{"formula": "TaRu₂RhAl₂", "sg": "P4mm, tetragonal", "xc": "LDA", "average DOS within approximately ±0.2 eV of the Fermi level [states/eV per atom]": 0.477}
{"formula": "Re₂S₂SeTe", "case": "2D sheet", "xc": "r2SCAN", "average DOS within approximately ±0.2 eV of the Fermi level [states/eV per atom]": 0.320}
{"formula": "Hf₃VFe₄", "sg": "P4/mmm, tetragonal", "xc": "N12", "average DOS within approximately ±0.2 eV of the Fermi level [states/eV per atom]": 0.737, "DOS spin polarization near E_F [%]": 46.79, "largest single-site spin moment (m_max) [μB]": 0.616, "E_MAE (easy axis > 0) [meV per atom]": 0.002, "K_u [MJ/m³]": 0.027, "orbital magnetic moment of the most magnetic element [μB]": 0.007}
{"formula": "Ti₃S₄Te₂", "sg": "P3̄m1, trigonal", "xc": "r2SCAN+D3(BJ)", "average DOS within approximately ±0.2 eV of the Fermi level [states/eV per atom]": 0.348}